Calculated properties

With HSE06 at r2SCAN's lattice, we obtain for a complex of a Si-site vacancy and F replacing C (V$_{Si}$–F$_{C}$) in 4H-SiC (4H polytype, charge -2, C1 but nearly Cs symmetry, atom: the defect's F, with 1 Si as neighbours) a single-atom (Einstein) wavenumber (stiffest axis, with all other atoms held) of 621 cm-1.